Calculated properties

Calculations on the (112) surface plane of CuGeSbTe in P-421m, tetragonal with r2SCAN+rVV10 yield a surface energy γ of 0.55 J/m2.

With r2SCAN, we obtain for the (001) surface of CuHgSiPS2 in P21 a surface energy γ of 0.21 J/m2.

Calculations on the (130) surface of KLu2CuS4 in Cmcm with r2SCAN yield a surface energy γ of 0.51 J/m2.

With r2SCAN, we obtain for the (11-20) surface plane of Ag8Pt7Ba3 in P-62m, hexagonal a surface energy γ of 1.10 J/m2.

With r2SCAN+rVV10, we obtain for the (210) surface of Cs2TeO4 in Pnma a surface energy γ of 0.34 J/m2.

Calculations on the (100) surface plane of AlGdO3 perovskite with r2SCAN yield a surface energy γ of 1.75 J/m2.

With r2SCAN, we obtain for the (001) surface of W2MoAu2Si5 in Pmmn (another cut) a surface energy γ of 1.14 J/m2.

Calculations on the (001) surface plane of Ta2Cu3O8 in P-1, triclinic with r2SCAN+U+rVV10 yield a surface energy γ of 1.09 J/m2.